{"formula": "a-SiO₂ with 4.1 surface OH sites per nm²", "case": "band of the O-H stretch of OH bonded to Hf (the higher in wavenumber of 2 such; one mode per cell) at the reacting site after the step O-H* + O-Hf(OH)3* → (O)2Hf(OH)2* + H2O (earlier: HfCl4 binds at O-H and loses Cl as HCl, then H2O replaces the grafted group's Cl with OH, releasing HCl (three times)), cell covering 1.5 square nanometres", "xc": "PBEsol", "remark": "not checked against measurements; one small patch, and a learned potential made the glass; the product may have lower forms; rough, from few k-points", "IR intensity per cell summed over both in-plane directions [km/mol]": 12}
{"formula": "non-crystalline Ga-Zn oxide of metal composition Ga:Zn = 1:5", "case": "O atom (bonded to 4 Zn; 3.06 Å from the defect) at interstitial H (charge -1; as H on metal; nearest metals Zn at 1.6 Å, Ga at 2.6 Å, Zn at 2.7 Å, Zn at 3.0 Å and Ga at 3.0 Å)", "xc": "r2SCAN", "remark": "not checked against measurements; a learned potential made the glass; usually not the lowest form at this charge; includes a lasting rearrangement of the glass; without the cell's charged background, about 0.2 eV higher per unit of positive charge; with the core hole its sign may differ", "initial-state oxygen 1s core-electron binding energy minus its mean value in the film without defects [eV]": 0.34, "O 1s binding energy shift in the initial-state approximation, relative to the same atom without the defect [eV]": 0.05}
{"formula": "Si", "case": "Liᵢ–V_Si pair, charge +1, spin 1, about C3v symmetry, nucleus: Si with 4 Si at 2.35 to 2.36 Å, 5.78 Å from the atom with the most spin, mean of 6 alike", "xc": "HSE06", "net spin within the atom's Voronoi cell [electrons]": 0.015, "s contribution to the site's PAW-sphere spin magnetisation [electrons]": 0.001, "atomic p spin population ρp (PAW sphere) [electrons]": 0.006, "d-projected spin magnetization within the atom's PAW sphere [electrons]": 0.001}
{"formula": "a-InGaZnO (In:Ga:Zn = 2:3:1)", "case": "Ga atom (bonded to 5 O; 3.25 Å from the defect) at interstitial H (charge -1; as H on metal; nearest metals In at 1.9 Å, In at 2.0 Å, Ga at 3.0 Å, Ga at 3.2 Å and In at 3.4 Å)", "xc": "HSE06 on r2SCAN geometries", "remark": "such values missed their lab check; a learned potential made the glass; the structure isn't a minimum in HSE06; usually not the lowest form at this charge", "⁷¹Ga quadrupolar coupling constant C_Q [MHz]": -13.8}
{"formula": "the reaction Ru(hfac)2(CO)2* → Ru(hfac)2(CO)* + CO* on Ru(0001) precovered with 12.6 Si per nm²", "case": "1.59 nm² cell, hfac: hexafluoroacetylacetonate", "xc": "r2SCAN+rVV10//rev-vdW-DF2", "remark": "the same calculation in rev-vdW-DF2 missed its lab check on clean surfaces' barriers; an adsorbed state may be short-lived; the layer has a lower arrangement that the search missed; the surface itself rearranges; the search may have missed a lower arrangement of the layer", "activation energy from the adsorbed reactant [eV]": 1.05}
{"formula": "Ge-H bond oxidation by H₂O₂ with HCl in aqueous solution, GeH₂(SiH₃)-H cluster model of SiGe", "case": "extra explicit H2O: 3, etchant: 1 M and preassociated, oxidation: single-step", "xc": "PBE0-D3(BJ)/SMD//B3LYP-D4", "remark": "this method missed its lab check; B3LYP-D4 and ωB97M-V disagree, so the saddle may be misplaced; ωB97M-V's barriers for Ge and SiGe are far above those from measured etch rates", "Δ‡G at 25 °C (greatest increase from the reactants or any preceding local minimum) [kJ mol⁻¹]": 106.3, "common logarithm of the transition-state theory (TST) rate per bond per second with 1 molar pre-associated etchant at 25 °C": -5.8}
{"formula": "GaN(0001) having three Ga–NH₂ and one Ga–NH₃ per four top-layer Ga atoms, with 5.7 Ga–NH₂ per nm² then converted to Ga–Br", "case": "simulation cell with a 1.05 nm² cross-section parallel to the surface", "xc": "HSE06//r2SCAN+rVV10", "remark": "a rebuilt layer, which a real surface needn't reach; the polar slab has an unscreened field", "valence band maximum of the slab's upper half relative to vacuum [eV]": -7.33, "lowest empty level of the top half of the slab, measured from vacuum [eV]": -3.36}
{"formula": "otherwise clean Ge(001)-2×1", "case": "reaction SnH2* → Sn* + H2(g) (elimination from an adsorbed fragment; the group's H leaves with one of its own H atoms) bridging neighbouring atoms of two dimers in one row (Ge and Ge), 2.56 nm² cell", "xc": "rev-vdW-DF2//r2SCAN+rVV10", "remark": "not checked against measurements; a state with two lone dangling bonds may have a lower, spin-polarized form; the surface rearranged as it relaxed", "reaction energy to the separated products [eV]": -0.08, "ΔE_rxn (adsorbed products, before desorption) [eV]": -0.15, "energy cost of desorbing the gaseous product from the surface [eV]": 0.06}
{"formula": "Y-doped tetragonal (P42/nmc) HfO₂ with Y on 6.25% of cation sites and compensating vacancies on 1.56% of O sites", "case": "Hf₃₀Y₂O₆₃ SQS supercell, one configuration, matched to the polar phase's (001) plane at +2% biaxial strain, own lowest-energy orientation", "xc": "PBEsol", "remark": "the same calculation in r2SCAN+rVV10 missed its lab check; the tetragonal cell is distorted, and is tetragonal only on average", "total energy difference with respect to the Pca2_1 ferroelectric film [meV per formula unit]": 14.0}
{"formula": "(111) surface of SrF₂", "case": "reaction Sr(C2H5)* + F* + Zn(C2H5)2(g) → Sr(C2H5)2* + ZnF(C2H5)(g) at a top Sr atom (originally bonded to 7 F), simulation cell with a 1.29 nm² cross-section parallel to the surface", "xc": "ωB97M-V//r2SCAN+rVV10", "remark": "not checked against measurements", "reaction energy of the ligand's uptake [eV]": 1.97}
{"formula": "aqueous-phase Si–N bond breaking by HF in silicon nitride modeled by the SiF₃-N(SiH₃)₂ cluster", "case": "no added explicit water, 1 mol L⁻¹ etchant, associative reaction path", "xc": "r2SCAN-D4/SMD//B3LYP-D4", "remark": "this method missed its lab check; ωB97M-V's Si-N barriers are far below those from measured etch rates", "Δ‡G at 25 °C (greatest increase from the reactants or any preceding local minimum) [kJ mol⁻¹]": 85.1, "log10(k_Eyring/s⁻¹) per bond at 25 °C with 1 mol/L etchant": -2.1}
{"formula": "monoclinic HfO2", "sg": "P21/c", "case": "As on O's site, threefold O site, charge +1, As relaxed off the site, like an interstitial beside a vacancy", "xc": "HSE06", "4th shortest As···O contact distance among O atoms adjacent to As or to its initial position [Å]": 3.14, "As–O stretching force constant for the 4th nearest O among the neighbors of As and of its initial site [eV/Å²]": 0.9, "4th shortest As···Hf contact distance among Hf atoms adjacent to As or to its initial position [Å]": 3.18, "As–Hf stretching force constant for the 4th nearest Hf among the neighbors of As and of its initial site [eV/Å²]": 1.0}
{"formula": "the gas-phase dissociative ionization e⁻ + HfF2(NMe2)2 → HfF2(NMe2) + NMe2⁺ (rearranged) + 2 e⁻", "xc": "r2SCAN-D4//ωB97X-D3(BJ)", "remark": "not checked against measurements", "reaction threshold energy from thermochemistry at 0 K [eV]": 9.77}
{"formula": "non-crystalline In-Zn oxide of metal composition In:Zn = 2:1", "case": "In atom (with a share of the trapped electrons; neighbours O at 2.13, 2.17 and 2.25 Å; nearest metal Zn at 2.65 Å; 4.25 Å from the defect) at interstitial H (charge -1; as a hydroxyl; nearest metals Zn at 2.4 Å, Zn at 2.5 Å, Zn at 2.5 Å, Zn at 2.6 Å and In at 3.0 Å)", "xc": "r2SCAN", "remark": "not checked against measurements; a learned potential made the glass; it may ionize in a larger cell; metals trap two of the electrons, and in HSE06 such forms are almost never as stable as charge +1; without the cell's charged background, about 0.2 eV higher per unit of positive charge; with the core hole its sign may differ", "initial-state indium 1s core-electron binding energy minus its mean value in the film without defects [eV]": 0.18, "In 1s binding energy shift in the initial-state approximation, relative to the same atom without the defect [eV]": 0.07}
{"formula": "cuprite Cu₂O", "case": "Cl_O, net magnetization 1 μB (q = 0), 0 μB (q = -1), metastable geometry for q = 0", "xc": "HISS", "remark": "it has rearranged away from the named sites; one charge is never the lowest (negative U); one vibration describes it poorly; such barriers missed their lab check, and real ones can be far lower", "hole capture barrier from Marcus theory (initial charge state -1) [eV]": 0.23}
{"formula": "4H-SiC", "sg": "P63mc", "case": "Si on C's site next to a vacancy of C, on the quasi-cubic site of C and the quasi-cubic site of C, net spin 0 μB at charge +2 and 1 μB at charge +1", "xc": "HSE06", "remark": "such values missed their lab check", "Franck–Condon shift dFC in charge state +2, from the geometry of charge state +1 [eV]": 0.56, "dimensionless Huang–Rhys coupling constant S for the defect relaxing in charge state +2 from its charge +1 geometry": 14, "ħΩ (charge +2, +2/+1 configuration coordinate) [meV]": 34, "Franck–Condon shift dFC in charge state +1, from the geometry of charge state +2 [eV]": 0.53, "dimensionless Huang–Rhys coupling constant S for the defect relaxing in charge state +1 from its charge +2 geometry": 14, "ħΩ (charge +1, +2/+1 configuration coordinate) [meV]": 35}
{"formula": "hafnon (HfSiO₄)", "case": "Ti_Hf, charge +1, spin 1/2, about C1 symmetry, nucleus: O with 1 Si at 1.65 Å and 2 Hf at 2.17 to 2.26 Å, 2.41 Å from the atom with the most spin", "xc": "r2SCAN on HSE06 geometries", "eQV_zz/h at the ¹⁷O nucleus [MHz]": 2.96, "net spin within the atom's Voronoi cell [electrons]": 0.230}
{"formula": "product complex for the gas-phase ligand-exchange reaction HfH₂F₂ + SiH₄ → HfH₃F + SiH₃F", "case": "2S+1 = 1", "xc": "ωB97X-D3(BJ)", "entropy difference ΔS vs. free reactants (298 K, 1 bar) [J/(mol K)]": -123.7, "Hirshfeld charge of the first reactant fragment [e]": -0.08}
{"formula": "cubic In₂O₃", "case": "V_O–N_O pair, net magnetization 1 μB (q = +2), 0 μB (q = +1), metastable geometry for q = +2", "xc": "HSE06", "remark": "one charge is never the lowest (negative U); such energies were too low in their lab check", "vertical optical emission energy, conduction band to defect, charge +2 before capture [eV]": 0.61, "vertical absorption energy for exciting an electron from the defect at charge +1 to the conduction band [eV]": 2.58}
{"formula": "the aqueous cleavage of the Ti-N bond of TiF3-NHTi(OH)3 (a cluster model of the oxidised surface of a nitride of Ti) by HF with H3O⁺", "case": "3 further explicit waters, etchant at 1 mol/L, its parts already together, a path on which the metal first binds the new group", "xc": "r2SCAN-D4/SMD//B3LYP-D4", "remark": "this method missed its lab check; includes the metal's uptake of water; the metal may hold too few waters; forms with a further bridge, which can be much lower, were left out", "Gibbs free energy of the reactant complex relative to the separated reactants at 25 °C [kJ mol⁻¹]": -76.6, "activation free energy from the separated reactants to the first transition state (Ti–F bond formation) at 25 °C [kJ mol⁻¹]": -61.9, "Gibbs free energy of the first intermediate (bond intact, new non-water ligand on the metal) relative to the separated reactants at 25 °C [kJ mol⁻¹]": -72.0, "relative Gibbs energy ΔG of INT2 (bond uncleaved, incoming non-water group bound to the metal, 25 °C, separated reactants as zero) [kJ mol⁻¹]": -116.5, "G(TS3, Ti-N breaking + H transfer) − G(separated reactants) at 25 °C [kJ mol⁻¹]": -84.0, "Gibbs free energy of the product complex relative to the separated reactants at 25 °C [kJ mol⁻¹]": -203.2}
{"formula": "alpha-Al2O3", "sg": "R-3c", "case": "Ca on Al's site next to Zr on Al's site, charge +1, spin 1/2, about C1 symmetry, nucleus: O with 3 Al at 1.86 to 1.93 Å, 1 O at 2.12 Å and 1 Ca at 2.13 Å, 2.12 Å from the atom with the most spin", "xc": "r2SCAN on HSE06 geometries", "eQV_zz/h at the ¹⁷O nucleus [MHz]": -5.87, "net spin within the atom's Voronoi cell [electrons]": 0.405}
{"formula": "Al₂Au", "sg": "Fm3̄m, No. 225", "case": "fluorite structure, (111)[112̄] shear, other stress components relaxed", "xc": "r2SCAN", "remark": "not checked against measurements; in r2SCAN an instability sets in before the peak", "critical engineering shear strain at the stress peak [%]": 24.5}
{"formula": "Rh(CH₂CHCH₂)(CO)₂ on Rh(211) with 11.2 preadsorbed H atoms per nm²", "case": "1.07 nm² of surface per periodic cell", "xc": "optB88-vdW//rev-vdW-DF2", "remark": "the same calculation in rev-vdW-DF2 missed its lab check on clean surfaces", "adsorption energy (negative values indicate binding) [eV]": -3.12}
{"formula": "h-BN-like ZnO with 25% Cd substitution on the cation sublattice, layers constrained to be planar", "case": "epitaxially strained to the (0001) plane of the wurtzite phase at -3% biaxial strain, single Zn₃₆Cd₁₂O₄₈ SQS", "xc": "r2SCAN", "remark": "not checked against measurements", "cell parameter a [Å]": 3.230, "lattice constant c [Å]": 5.740}
{"formula": "ordered ZnSe₀.₂₅S₀.₇₅", "sg": "P4̄3m, No. 215", "case": "Clᵢ, ordered phase of the alloy", "xc": "DD-RSH-CAM", "remark": "the guest may have taken a host atom's site", "Cl–Zn nearest-neighbour bond length for charge +1 [Å]": 2.36}
{"formula": "monoclinic Ga₂O₃", "case": "Oᵢ–In_Ga pair, ground-state structure at each charge state q", "xc": "r2SCAN", "remark": "the pair may not be bound; the supercell may bias an open shell's anisotropy; not checked against measurements", "strain derivative of the defect formation energy, dE_f/dε, for biaxial tension in the (001) plane, q = +1, EF at the VBM [meV/%]": -234, "linear coefficient of E_f(ε) for uniaxial stress in the [100] direction, ε > 0 in tension, charge state +1, εF at the VBM [meV/%]": -31}
{"formula": "Mg segregated at the Σ5 (210)[001] symmetric tilt grain boundary in fcc Al", "case": "solute coverage of one atom per 0.89 nm²", "xc": "RPBE", "remark": "the same calculation in r2SCAN missed its lab check", "segregation energy at the preferred site with respect to the substitutional position in bulk Al (negative = exothermic) [eV]": -0.34}
{"formula": "interstitially incorporated Rh in amorphous La₂Si₂O₇", "case": "total charge 0, sample mean over the set of cells", "xc": "r2SCAN", "remark": "a learned potential made the glass", "Bader charge of Rh at the transition state of migration [e]": 0.22, "total magnetic moment at the transition state of migration [Bohr magnetons]": 1, "distance from Rh to its nearest atom at the transition state of migration [Å]": 2.17, "elastic strain energy of the glass network at the migration transition state [eV]": 1.12}
{"formula": "luzonite-type Ga₀.₇₅Al₀.₂₅As", "case": "Hf_Al, ordered phase of the alloy", "xc": "DD-RSH-CAM", "remark": "this method missed its lab check on levels", "zero-phonon energy for hole capture at a centre of charge 0 [eV]": 1.44, "E_rel (h⁺ capture at q = 0) [eV]": 0.08, "photoluminescence peak energy for radiative recombination of a valence-band hole with the defect in charge state 0 [eV]": 1.36, "emission FWHM at 300 K for hole capture in charge state 0 [eV]": 0.15}
{"formula": "reaction Ru(chd)(CO)3* → Ru(cyclo[CH2CHCHCHCHCH])(CO)3* + H* on Al-terminated RuAl(100) precovered with 14.9 Al per nm²", "case": "1.61 nm² cell, chd: 1,3-cyclohexadiene", "xc": "rev-vdW-DF2", "remark": "this method missed its lab check on clean surfaces' barriers; the layer is metastable", "saddle-point energy with respect to the gaseous reactant [eV]": 0.62}
{"formula": "Pd2Si", "sg": "P-62m", "case": "He trapped at a vacancy of Pd, the lowest of the inequivalent Pd sites, He next to 5 Si and 12 Pd", "xc": "r2SCAN", "remark": "not checked against measurements", "interstitial He–vacancy binding energy without zero-point correction (positive = attractive) [eV]": 1.38, "binding energy Eb between the vacancy and the He interstitial (zero-point vibrations included, positive if binding is favourable) [eV]": 1.38}
{"formula": "Si vacancy defect near the (001) Si/Al₂O₃ interface", "case": "site coordinated to 4 Si in the Si layer, 4.6 Å below its upper (001) interface with Al₂O₃ (interface 1)", "xc": "HSE06", "remark": "one site in one model; one charge is only metastable; a nearby site is lower; a lower state of another sort isn't counted; not converged with the cell's size; this method missed its lab check", "Fermi energy relative to the Si VBM at which charge states +2 and +1 are equally stable [eV]": -0.22, "trap level depth Ec − Et for the +2/+1 transition, relative to Ec of silicon [eV]": 1.35, "(+2/+1) charge transition level above the VBM of amorphous Al₂O₃ [eV]": 1.98, "EC − Et (+2/+1, a-Al₂O₃) [eV]": 3.46}